Computed values

[r2SCAN meta-GGA] LaScP2 [R-3m], (11-20) surface, 11.9 Å film: workfunction = 3.7 eV
[r2SCAN meta-GGA] HfCoSi(001) surface [Pnma, #62], 14.0 Å film: N(E) within ~0.2 eV of EF = 0.776 states/eV per atom
[PET-OMat-S+D3(BJ) (machine-learned potential)] wurtzite AlAs [P63mc, #186], neutral vacancy on the arsenic sublattice (VAs), 48-atom cell, As-rich: formation enthalpy = 3.7 eV
[HSE03+SOC] TiNbMo(11-20) surface [P3m1, #156], 11.2 Å film: workfunction = 4.5 eV
[r2SCAN+D3(BJ)-ATM] CuAl7 [Fm-3m], neutral Cu-on-Al antisite (next to 10 Al and 2 Cu), 64-atom cell: N(E) within ~0.4 eV of EF = 0.354 states/eV per atom
[r2SCAN meta-GGA] CaMgGa2Al [I-4m2], (100) surface, 4.2 Å film (remark: doubtful): workfunction = 3.3 eV
[DFT (PBEsol)] NiNb2S4TeSe [P-1, #2] (remark: doubtful: it includes the strain energy of another functional's geometry): NiNb2S4Se2–NiNb2S4Te2 mixing energy (C2/m endmembers as reference) = -1.198 meV/atom
[DFT (PBEsol)] Pb4SnS5 [I4/m, #87]: shear modulus (VRH average) = 33.07 GPa, Young's modulus (Voigt–Reuss–Hill average) = 83.82 GPa, single-crystal elastic constant C11 = 131.6 GPa, single-crystal elastic constant C12 = 32.11 GPa, single-crystal elastic constant C13 = 15.53 GPa, single-crystal elastic constant C33 = 150.2 GPa